Relaxed structures from a DFT study of the gas-phase insertion InF3 + SiHCl → In(SiHClF)F2

They can include metastable forms and fragments. Learned potentials proposed many of the starting structures.

A free molecule (1 Cl, 3 F, 1 H, 1 In and 1 Si atoms, singlet), relaxed in ωB97X-D3(BJ):
7
pbc="F F F"
In -1.258 0.222 -0.462
F -2.897 -0.446 0.329
F -1.745 1.097 -2.129
F 1.091 0.292 1.971
Si 1.094 -0.03 0.409
H 2.092 0.839 -0.243
Cl 1.623 -1.974 0.125

The reactants' complex (1 Cl, 3 F, 1 H, 1 In and 1 Si atoms, singlet), relaxed in ωB97X-D3(BJ):
7
pbc="F F F"
In -1.006 0.107 0.517
F 1.014 0.87 0.398
F -1.996 0.956 -0.896
F -1.531 0.202 2.365
Si 2.017 -0.295 -0.496
H 1.312 0.038 -1.801
Cl 0.189 -1.877 -0.085
